compound; symmetry; case; method; defect formation energy [eV]
N8 Ta1 Zr7; #225; neutral nitrogen vacancy defect (v(N)), nitrogen chemical potential at its upper limit; r2SCAN; 3.2
hexagonal TmMnO3; #185; neutral oxygen vacancy defect (v(O)), oxygen chemical potential at its upper limit; r2SCAN; 3.9
roterbärite (BiCuPdSe3); -; neutral selenium vacancy defect (v(Se)), selenium chemical potential at its upper limit; r2SCAN; 2.0
Cd1 O2 Pd1; #53; neutral oxygen vacancy defect (v(O)), oxygen chemical potential at its upper limit; r2SCAN; 2.8
Pt1 U1 Zn1; #62; neutral zinc vacancy defect (v(Zn)), zinc chemical potential at its upper limit; r2SCAN; 1.5
C1 Ta1 V2; #20; neutral carbon vacancy defect (Va(C)), carbon chemical potential at its upper limit; r2SCAN; 2.1
C4 Er1 Ta3; #65; neutral carbon vacancy defect (v(C)), carbon chemical potential at its upper limit; r2SCAN; 0.6
Al1 C3 Ti4; #194; neutral aluminum vacancy defect (v(Al)), aluminum chemical potential at its upper limit; r2SCAN; 3.0
CaCdHf2O6; R3; neutral O vacancy, O-rich; r2SCAN; 5.4
Ti5SiSb2; I4/mcm; neutral Ti vacancy, Ti-rich; PBEsol; 1.1
Sc2 Se1 Si1; #141; neutral scandium vacancy defect (v(Sc)), scandium chemical potential at its upper limit; r2SCAN; 4.5
Cr2 Ge5 Ti4; #72; neutral titanium vacancy defect (v(Ti)), titanium chemical potential at its upper limit; PBEsol; 2.1
ordered Ba0.25Sr0.75ZrO3; #6; neutral oxygen vacancy defect (v(O)), oxygen chemical potential at its upper limit; r2SCAN; 7.0
C2 N1 Zr6; #136; neutral nitrogen vacancy defect (v(N)), nitrogen chemical potential at its upper limit; r2SCAN; 4.8
Ag1 As2 In3 Te2; #115; neutral silver vacancy defect (v(Ag)), silver chemical potential at its upper limit; r2SCAN+rVV10; 0.4
Al1 Gd3 O6; #36; neutral aluminum vacancy defect (v(Al)), aluminum chemical potential at its upper limit; r2SCAN; 11.3